First-principles data

1. hexagonal tungsten mononitride (space group P-6m2), (0001) biaxial strain, ε = +2%: r2SCAN meta-GGA DOS near E<sub>F</sub> (about ±0.2 eV) 0.511 states/eV per atom, mean Fermi velocity ⟨v<sub>F</sub>⟩ 6.970 10⁵ m/s
2. AuCu3-type ThSn<sub>3</sub>: SevenNet-0 (machine-learned potential) (remark: without LO-TO splitting) maximum zone-center phonon frequency (no LO-TO splitting) 75 cm^-1
3. intermetallic Ti<sub>4</sub>Co<sub>5</sub>Ni (space group P4/mmm): optB88-vdW magnetic moment per atom 0.04 μB/atom
4. calcium hafnium aluminum antimonide (CaHfAl<sub>5</sub>Sb<sub>5</sub>) (space group Cm): GGA-PBEsol unit cell dimension a 13.85 angstrom, b-axis lattice constant 3.994 angstrom, c-axis length 11.00 angstrom, density 5.873 g cm⁻³, average nearest-neighbor distance 2.815 angstrom, conventional unit cell angle β 116.5 degrees